Computed values

We ran r2SCAN+rVV10 on Ge(111), with one H on each top Ge atom, after replacing 7.2 H per nm² by Cl (1.25 nm² cell) and found that its mean Bader charge before the modification (surface Ge bonded to 1 Cl of the added atoms) is 0.31 e, its mean Bader charge after the modification (surface Ge bonded to 1 Cl of the added atoms) is 0.52 e, its mean length of the intact back bonds to Ge before the modification (surface Ge bonded to 1 Cl of the added atoms) is 2.438 Å and its mean length of the intact back bonds to Ge after the modification (surface Ge bonded to 1 Cl of the added atoms) is 2.435 Å.
We ran r2SCAN+rVV10 on diamond(111), with one H on each top C atom, after replacing 18.3 H per nm² by Cl (surface area of 0.88 nm² per cell) (remark: a rebuilt layer, which a real surface needn't reach) and found that its mean Bader charge before the modification (surface C bonded to 1 Cl of the added atoms) is 0.00 e, its mean Bader charge after the modification (surface C bonded to 1 Cl of the added atoms) is 0.13 e, its mean length of the intact back bonds to C before the modification (surface C bonded to 1 Cl of the added atoms) is 1.540 Å and its mean length of the intact back bonds to C after the modification (surface C bonded to 1 Cl of the added atoms) is 1.540 Å.